DFT results

With harmonic transition-state theory on optB88-vdW//rev-vdW-DF2, we obtain for the reaction Al(Me-amd)(CH3)2* → Al(CH3)2* + Me-amd* on Ru(10-11) (Me-amd: N,N'-dimethylacetamidinate) (remark: the same calculation in rev-vdW-DF2 missed its lab check on barriers) a log10 of the rate constant of the forward reaction in s⁻¹ at 200 °C of 9.0, a log10 of the rate constant of the forward reaction in s⁻¹ at 300 °C of 9.7, a log10 of the rate constant of the forward reaction in s⁻¹ at 400 °C of 10.3, a log10 of the reverse rate coefficient in s⁻¹ per surface site at 300 °C, for unit coverages of the reacting species of 5.7 and a log10 of the reaction probability per gas-surface collision at 300 °C of 0.0.